First-principles data

Within EAM (force field), L12 TaCo3 (space group #221) is found to have a G_H of 81.36 GPa, a polycrystalline Young's modulus (Hill) of 217.8 GPa, an elastic modulus C11 of 289.9 GPa, an elastic modulus C12 of 193.0 GPa, an elastic modulus C44 of 115.2 GPa and a ν (Hill average) of 0.339.

Within SevenNet-0 (machine-learned potential), In3Al4As4Bi3 (space group R3m) is found to have a G_H of 13.79 GPa, a polycrystalline Young's modulus (Hill) of 37.31 GPa, an elastic modulus C11 of 59.34 GPa, an elastic modulus C12 of 29.86 GPa, an elastic modulus C13 of 33.11 GPa and an elastic modulus C33 of 70.19 GPa.

AuSb3O6 (space group P2/m) was studied in PBEsol, where its G_H equals 24.37 GPa, its polycrystalline Young's modulus (Hill) equals 66.41 GPa, its ν (Hill average) equals 0.363, its speed of sound (longitudinal, polycrystalline) equals 3.913 km/s, its transverse wave speed c_T in a polycrystalline solid equals 1.816 km/s and its θ_D^el equals 248.1 K.

Within PET-OMat-S (machine-learned potential), Ti8Fe3Ag (space group #123) is found to have a G_H of 60.65 GPa, a polycrystalline Young's modulus (Hill) of 158.0 GPa, an elastic modulus C11 of 259.1 GPa, an elastic modulus C12 of 59.79 GPa, an elastic modulus C13 of 91.63 GPa and an elastic modulus C33 of 196.9 GPa.

Within PET-OMat-S (machine-learned potential), Ag2Li2TiS4 (space group #8) is found to have a G_H of 14.77 GPa, a polycrystalline Young's modulus (Hill) of 38.45 GPa, a highest zone-center phonon frequency of the computed cell of 457.0 1/cm, a ΔE vs. I-42m order of -17.38 meV/atom, a ν (Hill average) of 0.302 and a speed of sound (longitudinal, polycrystalline) of 3.869 km/s.

Ga5BP4Sb2 (space group #25) was studied in PET-OMat-S (machine-learned potential), where its G_H equals 37.34 GPa, its polycrystalline Young's modulus (Hill) equals 94.00 GPa, its ν (Hill average) equals 0.259, its empirically predicted hardness H_V equals 5.638 GPa, its speed of sound (longitudinal, polycrystalline) equals 4.971 km/s and its transverse wave speed c_T in a polycrystalline solid equals 2.836 km/s.

TaCoTe5 (space group #63) was studied in r2SCAN+rVV10, where its G_H equals 21.86 GPa, its polycrystalline Young's modulus (Hill) equals 55.78 GPa and its ν (Hill average) equals 0.276.

Pr2Ru2Al2C (space group #12) was studied in PET-OMat-S (machine-learned potential), where its G_H equals 39.67 GPa, its polycrystalline Young's modulus (Hill) equals 103.5 GPa, its ν (Hill average) equals 0.304, its speed of sound (longitudinal, polycrystalline) equals 4.617 km/s, its transverse wave speed c_T in a polycrystalline solid equals 2.450 km/s and its θ_D^el equals 301.6 K.

La6PAs5 (space group C2/m) was studied in PET-MAD-S 1.6 (machine-learned potential), where its G_H equals 45.01 GPa, its polycrystalline Young's modulus (Hill) equals 108.5 GPa, its ν (Hill average) equals 0.205, its speed of sound (longitudinal, polycrystalline) equals 4.511 km/s, its transverse wave speed c_T in a polycrystalline solid equals 2.749 km/s and its θ_D^el equals 295.0 K.

HfZnPd6 (space group #123) was studied in PET-OMat-S (machine-learned potential), where its G_H equals 54.28 GPa, its polycrystalline Young's modulus (Hill) equals 145.9 GPa, its elastic modulus C11 equals 203.0 GPa, its elastic modulus C12 equals 134.8 GPa, its elastic modulus C13 equals 136.2 GPa and its elastic modulus C33 equals 183.1 GPa.

When HgTe (F-43m) is measured, the shear modulus is 14.6 GPa (290 K, Hill average from single-crystal stiffnesses) and the Young's modulus is 39.4 GPa (290 K, Hill average from single-crystal stiffnesses). wurtzite HgTe was studied in r2SCAN+rVV10, where its G_H equals 12.58 GPa, its polycrystalline Young's modulus (Hill) equals 34.35 GPa, its elastic modulus C11 equals 59.80 GPa, its elastic modulus C12 equals 37.04 GPa, its elastic modulus C13 equals 28.41 GPa and its elastic modulus C33 equals 73.81 GPa.

Within MACE-MPA-0 (machine-learned potential), GeHfO3 (space group #160) is found to have a G_H of 49.37 GPa, a polycrystalline Young's modulus (Hill) of 129.9 GPa, an elastic modulus C11 of 234.4 GPa, an elastic modulus C12 of 116.0 GPa, an elastic modulus C13 of 70.70 GPa and an elastic modulus C33 of 135.3 GPa.